DFT results

compound & symmetry & system & method & result \\
\hline
BaHfP2O8 & P-3m1 & +1.5% biaxial strain in the (0001) plane & r²SCAN & total energy per atom referenced to zero strain 4.873 meV per atom; avg. in-plane stress (+ = tension) 3.421 GPa \\
Zr2SnS5Se & P3m1, trigonal & at a pressure of 1 GPa & HSE06+D3(BJ) & lowest zone-center optical phonon frequency (negative if imaginary) 33.17 cm-1 \\